Calculated properties

We ran ωB97M-V/SMD//B3LYP-D4 on Zr–N bond scission in ZrF3-NH2 (oxidized Zr nitride surface cluster) by aqueous HF in the presence of H3O⁺ (pathway with the new ligand coordinating to the metal first, 3 additional explicit waters, preformed etchant complex at 1 mol/L) (remark: this method missed its lab check; the metal has fewer neighbors than in many solids, so may react far more easily than its film; the metal may hold too few waters; ωB97M-V's barriers on metals are below measured ones) and found that its gas-phase electronic part of the Gibbs energy barrier at 25 °C is 155.6 kJ/mol, its continuum solvation part of the Gibbs energy barrier at 25 °C is -106.2 kJ/mol, its zero-point part of the Gibbs energy barrier at 25 °C is -0.2 kJ/mol, its thermal enthalpy part of the Gibbs energy barrier at 25 °C is -2.1 kJ/mol and its entropic (-TΔS) part of the Gibbs energy barrier at 25 °C is 4.7 kJ/mol. We ran r²SCAN+rVV10//rev-vdW-DF2 on CH2CHCHCH2* → CH2CHCHCH* + H* on the Al-terminated Ni2Al3(10-11) surface (remark: the same calculation in rev-vdW-DF2 missed its lab check) and found that its activation barrier from the adsorbed reactant is 2.02 eV and its energy of the transition state relative to the gas-phase reactant is -0.76 eV. We ran DFT-r2SCAN on the Sn_Si–Na_i center in low quartz (silicon(IV) oxide) (charge state +1) and found that its Bader charge of O (one atom 3.0 Å from the defect's centre) is -1.64 e, its Bader charge of Si (one atom 3.3 Å from the defect's centre) is 3.25 e, its Bader charge of Si (one atom 3.4 Å from the defect's centre) is 3.25 e, its Bader charge of O (one atom 3.4 Å from the defect's centre) is -1.64 e, its Bader charge of O (one atom 3.6 Å from the defect's centre) is -1.42 e and its Bader charge of O (one atom 4.0 Å from the defect's centre) is -1.64 e. We ran PBE0-D3(BJ)/SMD//B3LYP-D4 on aqueous H2O2/HCl oxidation of the Si-H bond, with Si(OSiH3)(SiH3)2-H as a cluster model of the native oxide of silicon (nonconcerted oxidation, 3 additional explicit H₂O, 1 M preformed etchant complex) (remark: this method missed its lab check; the change with temperature is unreliable) and found that its log10 of the Eyring rate per bond in s⁻¹ (80 °C, 1 mol/L of preassociated etchant) is -4.3.